compound & space group & case & theory & remark & result \\
\hline
monoclinic LaTaO$_{4}$ & - & - & B3LYP & - & computed minimum direct band gap 5.393 eV \\
monoclinic Ag$_{3}$Cd$_{2}$AsO$_{6}$ & C2/m, No. 12 & - & HSE12s & - & computed minimum direct band gap 1.654 eV \\
rhombohedral In$_{7}$Te$_{10}$ & R32, No. 155 & +1.5% biaxial strain in the (0001) plane, other dimensions held & HSE06 & - & computed minimum direct band gap 1.750 eV \\
CsTaCl6 & R-3 & - & MS-PBEl & - & computed minimum direct band gap 3.256 eV \\
triclinic Y$_{4}$Bi$_{2}$Se$_{9}$ & P$\bar{1}$, No. 2 & on the lattice of Bi2Sb4Se9 & r2SCAN+D3(BJ) & - & computed minimum direct band gap 1.980 eV \\
orthorhombic CsPbBr3 & Pnma & -2.4% uniaxial strain along [010] & SOGGA11-X & - & computed minimum direct band gap 5.465 eV; median photon energy of the optical transitions 8.987 eV \\
orthorhombic CS$_{2}$ & Pnma, No. 62 & - & r2SCAN+D3(BJ) & - & computed minimum direct band gap 3.306 eV \\
1T-Lu$_{2}$CCl$_{2}$ & - & - & HISS & - & computed minimum direct band gap 2.230 eV; directionally averaged hole effective mass (harmonic mean) 0.946 m₀ \\
rhombohedral Sc$_{6}$TeO$_{12}$ & R$\bar{3}$, No. 148 & at 4 GPa & evGW@r2SCAN & - & computed minimum direct band gap 6.934 eV; median photon energy of the optical transitions 11.50 eV \\
BaSnO2 & Pmmn & - & LDA & - & computed minimum direct band gap 1.397 eV \\
Cs3NbO4 & I-42m & on the lattice of Rb3NbO4 & DD-r2SCANH & - & computed minimum direct band gap 6.636 eV \\
rhombohedral HgCd$_{6}$Se$_{5}$Te$_{2}$ & R3m, No. 160 & - & r2SCAN & doubtful: the gap is so narrow that the bands may be crossed or inverted & computed minimum direct band gap 0.116 eV \\
orthorhombic BaSr$_{3}$Mg$_{4}$Bi$_{4}$S$_{2}$ & Amm2, No. 38 & - & vdW-DF-cx & doubtful: the gap is so narrow that the bands may be crossed or inverted & computed minimum direct band gap 0.202 eV \\
Ga4GeSb2Se & I-42m & - & HSE06 & - & computed minimum direct band gap 0.633 eV; directionally averaged hole effective mass (harmonic mean) 0.102 m₀ \\
monoclinic Mg$_{2}$CdPbSeTe$_{3}$ & Pm, No. 6 & - & r2SCANh & - & computed minimum direct band gap 2.502 eV \\
orthorhombic CIN & Pmmn, No. 59 & - & HSE06+D3 & - & computed minimum direct band gap 5.446 eV \\